Computed values

With r2SCAN, we obtain for Pd3Nb2S8 [Pbam] a mean electron mass of 0.88 m_e.

With r2SCAN, we obtain for Cu10ZrSc [Pmmm] a resistivity times mean free path along worst axis of 13.9 ×10⁻¹⁶ Ω m².

With r2SCAN+rVV10, we obtain for C14H10N2O9Re2 [P-1] a volume of 12 Å³/atom.

With r2SCAN, we obtain for PdIrB [Fdd2] a resistivity times mean free path along worst axis of 25.5 ×10⁻¹⁶ Ω m².

Calculations on Ga2Au2AgCu2 [C2/m] with r2SCAN yield a colour CIELAB (L*) of 87, a colour CIELAB (a*) of 1, a colour CIELAB (b*) of 9 and a colour CIELAB (C*) of 9.

Calculations on TiFeCu6Se8 [P-42m] with r2SCAN yield a states at the Fermi level per eV per atom of its element (Cu 3d) of 0.37, a states at the Fermi level per eV per atom of its element (Fe 3d) of 0.26, a states at the Fermi level per eV per atom of its element (Ti 3d) of 0.24 and a states at the Fermi level per eV per atom of its element (Se 4p) of 0.50.

With r2SCAN, we obtain for YCuAl11 [C2/m] an interband ε2 (3 eV) of 12 and an interband ε2 (5 eV) of 3.7.

With r2SCAN+rVV10, we obtain for AuCeKS3 [Cmcm] an electron mass (along a) of 17 m_e.

Calculations on Sn2Ru2LaB [P4/mmm] with r2SCAN yield an electrons per atom (filled shells, Sn 5s) of 1.2, a band centre from the Fermi level (filled shells, Sn 5s) of -8.40 eV, an electrons per atom (filled shells, Sn 5p) of 2.5, a band centre from the Fermi level (filled shells, Sn 5p) of -3.51 eV, an electrons per atom (filled shells, B 2p) of 2.2 and a band centre from the Fermi level (filled shells, B 2p) of -4.12 eV.

Calculations on Sr2Ag3Sn [Pmc21] with r2SCAN yield a nearest neighbours (Ag–Sn) of 2.79 Å, a nearest neighbours (Ag–Ag) of 2.84 Å and a nearest neighbours (Sr–Ag) of 3.33 Å.

With r2SCAN, we obtain for PtLaSr [P4/mmm] a colour CIELAB (L*) of 82, a colour CIELAB (a*) of -8, a colour CIELAB (b*) of 29 and a colour CIELAB (C*) of 30.

Calculations on In4ScY3 [P4/mmm] with r2SCAN yield a bulk modulus of 64 GPa.

With r2SCAN+rVV10, we obtain for Ba8Se3S4 [C2/m] a shear modulus of 21.9 GPa, a Young's modulus of 55.1 GPa, a Poisson ratio of 0.26, a density of 4.49 g/cm³, a hydrostatic bulk modulus of 37.9 GPa and a universal anisotropy index of 1.1.

Calculations on Mn2ZrCP [Cmcm] with r2SCAN yield an electrons per atom (filled shells, Zr 4d) of 2.9, an electrons per atom (filled shells, Mn 3d) of 5.8, a band centre from the Fermi level (filled shells, Mn 3d) of -2.56 eV, an electrons per atom (filled shells, C 2p) of 3.4, a band centre from the Fermi level (filled shells, C 2p) of -3.99 eV and an electrons per atom (filled shells, P 3p) of 3.8.

With HSE06, we obtain for MoCoKCl6 [C2] a sizes of the largest moments within atomic spheres (Co) of 2.68 μB and a sizes of the largest moments within atomic spheres (Mo) of 2.12 μB.

With r2SCAN, we obtain for fluorite-type Ga2Au a bulk modulus of 88 GPa.